With r2SCAN on HSE06 geometries, we obtain for a manganese-on-gallium substitution adjacent to an interstitial lithium atom (Mn(Ga)–Li(i)) in wurtzite GaN (charge +1, spin 2, about C1 symmetry, nucleus: Ga with 4 N at 1.94 to 1.96 Å, 3.14 Å from the atom with the most spin) a quadrupole coupling eQVzz/h of ⁶⁹Ga of 6.90 MHz and a net spin on the atom (in its Voronoi cell) of 0.009 electrons.